{"compound": "gas-phase reaction between AlH(CH3)2 and CF3 yielding AlH(CH2)(CH3) and CHF3 by abstraction", "method": "ωB97X-D3(BJ)", "Hirshfeld partial charge on the Al atom of the first product [e]": 0.52, "newly formed C–H bond distance in product 2 [Å]": 1.10, "C-H Mayer BO (bond formed, product 2)": 0.99, "q_Hirshfeld(C) in product 2 [e]": 0.21}